Calculated properties

formula, symmetry, system, method, remark, isotropic ¹⁴N hfcc [MHz], ¹⁴N anisotropic hyperfine constant b (A∥ = a + 2b) [MHz]
wurtzite AlN, P63mc, "S on N's site next to Ti on Al's site, charge 0, spin 1, about C3v symmetry, nucleus: N with 4 Al at 1.93 to 1.94 Å and 1 Ti at 2.42 Å, 2.42 Å from the atom with the most spin", r²SCAN on HSE06 geometries, in a test radical the isotropic part was over 25% off the all-electron value, 0.03, -0.32